First-principles data

Calculations on half-Heusler TiNiSn [F-43m] (+2.25% biaxial strain parallel to (001), zero out-of-plane strain) with DFT (LDA) yield a theoretical E_gap of 0.4 eV.
Calculations on KSn2AsBr2 [P-6m2] (+3.6% shear strain between [0001] and [11-20]) with DFT (PBE) yield an energy relative to the unstrained structure of 2.140 meV/atom and a shear stress component of 0.582 GPa.
With GLLB-SC, we obtain for SrPbPI [Pmm2] (remark: doubtful) a CBM effective mass of 0.82 m_0.
Calculations on NaFeF3 [Cmcm] (no spin) with PBE+U (remark: doubtful: it includes the strain energy of another functional's geometry) yield a total energy with respect to the ferromagnetically initialised solution of 2135 meV per Fe atom.
Calculations on a two-dimensional crystal of VSe2 with vdW-DF (remark: doubtful) yield a DOS near EF (about ±0.2 eV) of 0.548 states/eV per atom and a largest on-site spin moment of 1.307 Bohr magnetons.
With GW (G0W0@PBE), we obtain for cubic perovskite KNbO3 a theoretical E_gap of 2.4 eV.
Calculations on Pt3SSe5 [R3] ((0001) plane strained biaxially by -3%) with PBE+D3(BJ) yield a lattice parameter a of 6.280 Å, a length of lattice vector c of 15.18 Å, a ρ of 9.724 g/cm³, a mean NN distance of 2.452 Å, a shortest bond length from Pt to its first coordination sphere of 2.395 Å and a largest Pt–ligand distance in the first coordination shell of 2.507 Å.
Calculations on CdGa2S2Se2 [C2] with DFT (PBEsol) yield a theoretical E_gap of 1.7 eV. When CdGa2S2Se2 (phase not stated) is measured, the band gap is 2.67 eV (300 K, direct, absorption).
Calculations on a two-dimensional crystal of GeBi2Te4 with DFT (PBEsol) yield an ionization potential of 5.2 eV.
With DFT (r2SCAN), we obtain for Si [Ia-3] a VRH shear modulus G of 77.46 GPa, an E_VRH of 181.9 GPa, a relative energy vs. the Cmcm polymorph of 77.46 meV/atom, a ν_VRH of 0.174, a Vickers hardness HV from an empirical formula of 11.70 GPa and an isotropic aggregate VP of 8.785 km s⁻¹. Experiment gives Si (Fd-3m) a shear modulus of 64 GPa (300 K), a Young's modulus of 169 GPa (along cantilever length) and a longitudinal speed of sound of 8.47 km/s. Experiment gives Si (amorphous) a Knoop hardness of 1183 kgf/mm². Experiment gives Si (diamond, Fd-3m) a Poisson's ratio of 0.27 (single crystal, 300 K).
With DFT (r2SCAN), we obtain for a two-dimensional crystal of PbI2 a lattice parameter a of 4.624 Å, a mean NN distance of 3.256 Å and a thickness d from the bottommost to the topmost atom of 3.726 Å.
Calculations on AgCuAl2 [Fm-3m] with PET-OMat-S (machine-learned potential) yield an elastic tensor component C11 of 84.33 GPa, an elastic tensor component C12 of 107.3 GPa and an elastic tensor component C44 of 17.79 GPa.
Calculations on a two-dimensional crystal of MnSb2F12 (uniaxial strain of +0.75% in the sheet plane, transverse to the shortest primitive vector) with DFT (r2SCAN) yield an ionization potential of 8.5 eV.
With DFT (r2SCAN), we obtain for NaCl [P63/mmc] a theoretical lowest direct band-gap energy E_dir of 5.412 eV. As measured, NaCl (NaCl structure, Fm-3m) has a band gap of 8.5 eV (approximate value).
Calculations on Nb3Mn3Al2 [R3m] with rSCAN yield a magnetic moment of 0.8 μ_B/atom.
Calculations on Ta2Nb4AsP5 [Imm2] (+3% axial strain along [001] at fixed cross-section) with DFT (r2SCAN) yield a theoretical E_gap of 0.0 eV.
With DFT (PBE), we obtain for KBiHf2O6 [Pmm2] (remark: doubtful) a CBM effective mass of 1.29 m_0.
Calculations on Ti6Ni7Ga16 [Fm-3m] with DFT (PBEsol) yield a volume per atom of 14 Å^3/atom.
With DFT (PBEsol), we obtain for YInAlN3 [P21] (sheared by +2.4% between the [100] and [010] axes) a theoretical E_gap of 2.0 eV.
Calculations on In2GaSe3 [C2/m] ((001) plane strained biaxially by -4.5%) with PET-OMat-S+D3(BJ) (machine-learned potential) yield a volume per atom of 26 Å^3/atom.
With rVV10, we obtain for Si2CGe [Cm] a lattice parameter a of 14.96 Å, a length of lattice vector b of 3.193 Å, a length of lattice vector c of 6.269 Å, a ρ of 3.199 g/cm³, a mean NN distance of 1.976 Å and an angle between the a and c axes of the conventional cell of 102.5 degrees.
With DFT (PBE), we obtain for a two-dimensional crystal of H4MgCdO4 (+2% in-plane biaxial strain) an ionization potential of 4.2 eV.
Calculations on NbWO4 [Cmmm] ((001) plane strained biaxially by +1.2%) with DFT (PBE) yield a DOS near EF (about ±0.2 eV) of 0.497 states/eV per atom, an energy relative to the unstrained structure of 5.078 meV/atom and a ⟨σ∥⟩ (tension positive) of 6.029 GPa.
With DFT (PBEsol), we obtain for Hf5MoC4 [P-3m1] a volume per atom of 14 Å^3/atom.